First-principles data

HSE06 (relaxed in HSE06) run on V_O-2H complex in a-InGaZnO with In:Ga:Zn = 4:2:3, site average (remark: a learned potential made the glass; not checked against measurements; in r2SCAN it would probably ionise first at some sites; a larger cell would probably lower r2SCAN's barrier at some sites) finished: lowest single-hop barrier (charge 0, from two H on metals to one H on metal and a hydroxyl) = 1.00 eV
DD-PBE0 run on an O vacancy in amorphous InGaZnO4, mean over sites (remark: a learned potential made the glass; not checked against measurements) finished: lowest single-hop barrier (charge +2, the vacancy moves) = 0.67 eV
hybrid DFT (HSE06) run on an O vacancy in amorphous In-Zn oxide (In:Zn = 2:1), mean over 6 sites with 3 In + 1 Zn around the O site (remark: a learned potential made the glass; not checked against measurements) finished: lowest single-hop barrier (charge +2, the vacancy moves) = 0.61 eV
hybrid DFT (HSE06) run on single hydrogen atom at an oxygen vacancy site in amorphous In-Ga-Zn oxide, cation ratio In:Ga:Zn = 3:1:2, site average (remark: a learned potential made the glass; not checked against measurements; in r2SCAN it would probably ionise first at some sites) finished: lowest single-hop barrier (charge +1, from H on metal to a hydroxyl) = 1.26 eV, lowest single-hop barrier (charge +1, H moves among the metals) = 1.55 eV
DFT (r2SCAN) run on two H trapped at one O vacancy in amorphous In–Zn–O with an In:Zn cation ratio of 1:3, site average (remark: a learned potential made the glass; not checked against measurements) finished: lowest single-hop barrier (charge 0, H moves among the metals) = 0.62 eV
HSE06 (relaxed in HSE06) run on an O vacancy holding one H in amorphous In-Ga-Zn oxide (In:Ga:Zn = 2:1:3), mean over sites (remark: a learned potential made the glass; not checked against measurements; in r2SCAN it would probably ionise first at some sites) finished: lowest single-hop barrier (charge +1, H moves among the metals) = 1.75 eV, lowest single-hop barrier (charge +1, from H on metal to a hydroxyl) = 1.30 eV
HISS run on H_i in a-In-Ga-Zn-O (In:Ga:Zn = 5:1:6), site average (remark: a learned potential made the glass; not checked against measurements; only 8 of 28 sites gave a value; in r2SCAN it would probably ionise first at some sites; a larger cell would probably lower r2SCAN's barrier at most sites) finished: lowest single-hop barrier (charge -1, from H on metal to a hydroxyl) = 1.38 eV
HISS run on an O vacancy holding two H in amorphous In-Ga-Zn oxide (In:Ga:Zn = 2:3:1), mean over sites (remark: a learned potential made the glass; not checked against measurements; in r2SCAN it would probably ionise first at some sites) finished: lowest single-hop barrier (charge 0, H moves among the metals) = 1.16 eV